Computed values

a (001)-oriented Mo5WNb6 surface [Immm] (slab thickness = 13.6 Å) was studied in r2SCAN, where its surface formation energy equals 2.7 J/m².
Within r2SCAN, a (100)-oriented CdMgS2 surface [Pna2_1] (slab thickness = 7.1 Å) is found to have a surface formation energy of 0.5 J/m².
Within HSE06, a (010)-oriented Al3AgTi2 surface [Cmmm] (slab thickness = 6.2 Å) (remark: doubtful: it includes the strain energy of another functional's geometry) is found to have a surface formation energy of 2.1 J/m².
a (110)-oriented Al3AuRu2 surface [P4/mmm] (slab thickness = 10.9 Å) was studied in MS0 (remark: doubtful: it includes the strain energy of another functional's geometry), where its surface formation energy equals 2.0 J/m².
a (110)-oriented NiZrGe half-Heusler surface (slab thickness = 6.2 Å) was studied in r2SCAN, where its surface formation energy equals 2.3 J/m².
Within r2SCAN, a (001)-oriented AgNi4S8 surface [F-43m] (slab thickness = 14.4 Å) is found to have a surface formation energy of 0.3 J/m².
a (110)-oriented AgPtZrMg surface [F-43m] (slab thickness = 4.6 Å) was studied in HSE12s (remark: doubtful: it includes the strain energy of another functional's geometry), where its surface formation energy equals 1.2 J/m².
a (110)-oriented Al3Sc2La surface [P4/mmm] (slab thickness = 12.2 Å) was studied in mBEEF (remark: doubtful: it includes the strain energy of another functional's geometry), where its surface formation energy equals 1.1 J/m².
a (110)-oriented AlCuNi2 surface [Pmmm] (slab thickness = 6.2 Å) was studied in WC (remark: doubtful: it includes the strain energy of another functional's geometry), where its surface formation energy equals 1.9 J/m².
a (100)-oriented GaAgRbF6 surface [C2] (slab thickness = 5.7 Å) was studied in LDA (remark: doubtful: it includes the strain energy of another functional's geometry), where its surface formation energy equals 0.4 J/m².
a (100)-oriented Ag2MgGeTe4 surface [I-42m] (slab thickness = 12.7 Å) was studied in HSE06, where its surface formation energy equals 0.4 J/m².
The (100) surface of Be2Zn3SSe4 [I-4m2] (3.8 Å film) was studied in r2SCAN+rVV10, where its surface formation energy equals 0.5 J/m².
a (001)-oriented ZnPd4Ti4 surface [I4/mmm] (slab thickness = 3.8 Å) was studied in HSE06 (remark: doubtful: it includes the strain energy of another functional's geometry), where its surface formation energy equals 1.8 J/m².
a (10-10)-oriented HgCd2O3 surface [R-3m] (slab thickness = 5.9 Å) was studied in LDA (remark: doubtful: it includes the strain energy of another functional's geometry), where its surface formation energy equals 0.8 J/m².
Within r2SCAN, a (010)-oriented Zn3NiPt surface [C2/c] (slab thickness = 13.6 Å) is found to have a surface formation energy of 1.0 J/m².
a (10-10)-oriented Ga2ZnAg4Ca surface [R-3m] (slab thickness = 3.9 Å) was studied in HSE06 (remark: doubtful: it includes the strain energy of another functional's geometry), where its surface formation energy equals 0.8 J/m².
Within PBEsol, a (11-20)-oriented MoW3C4 surface [P-6m2] (slab thickness = 4.3 Å) is found to have a surface formation energy of 4.1 J/m².
a (10-10)-oriented La2CaTe3 surface [P-3m1] (slab thickness = 15.5 Å) was studied in PBEsol, where its surface formation energy equals 1.0 J/m².
The (100) surface of RuPdO4 [Cmmm] (9.5 Å film) was studied in PBEsol, where its surface formation energy equals 1.4 J/m².
The (010) surface of Zr2VCN2 [Imm2] (6.7 Å film) was studied in AM05 (remark: doubtful: it includes the strain energy of another functional's geometry), where its surface formation energy equals 1.4 J/m².
Within PBEsol, a (11-20)-oriented IrMn2N surface [P-6m2] (slab thickness = 6.6 Å) (remark: doubtful) is found to have a surface formation energy of 3.3 J/m².
Within r2SCAN, a (11-20)-oriented HgCaI2 surface [R-3m] (slab thickness = 19.7 Å) is found to have a surface formation energy of 0.2 J/m².
a (110)-oriented MoNb2Hf surface [P4/mmm] (slab thickness = 4.6 Å) was studied in HSE06 (remark: doubtful: it includes the strain energy of another functional's geometry), where its surface formation energy equals 2.2 J/m².
Within LDA, the (100) surface of ZrPd3 [I4/mmm] (7.9 Å film) (remark: doubtful: it includes the strain energy of another functional's geometry) is found to have a surface formation energy of 2.3 J/m².
a (100)-oriented AlZnCa6 surface [I4/mmm] (slab thickness = 7.9 Å) was studied in HSE06 (remark: doubtful: it includes the strain energy of another functional's geometry), where its surface formation energy equals 0.6 J/m².
a (101)-oriented Rh2KP2 surface [I4/mmm] (slab thickness = 11.1 Å) was studied in HSE06 (remark: doubtful: it includes the strain energy of another functional's geometry), where its surface formation energy equals 1.0 J/m².
The (110) surface of MgZnSe2 [Pna21] (10.7 Å film) was studied in PET-OMat-S (machine-learned potential), where its surface formation energy equals 0.5 J/m².
Within PBEsol, a (100)-oriented CuAg surface [P4/nmm] (slab thickness = 5.7 Å) is found to have a surface formation energy of 1.4 J/m².
Within LDA (VWN), a (110)-oriented RhIr surface [Pmmn] (slab thickness = 11.0 Å) (remark: doubtful: it includes the strain energy of another functional's geometry) is found to have a surface formation energy of 2.8 J/m².
Within r2SCAN+SOC, a (001)-oriented PaCs2F7 surface [C2/c] (slab thickness = 13.9 Å) (remark: doubtful: it includes the strain energy of another functional's geometry) is found to have a surface formation energy of 0.2 J/m².
a (10-10)-oriented NiAs-type PdTe surface (slab thickness = 14.4 Å) was studied in LDA (remark: doubtful: it includes the strain energy of another functional's geometry), where its surface formation energy equals 0.7 J/m².
a (100)-oriented Zn2Ag2La surface [I4/mmm] (slab thickness = 8.5 Å) was studied in HSE06 (remark: doubtful: it includes the strain energy of another functional's geometry), where its surface formation energy equals 0.9 J/m².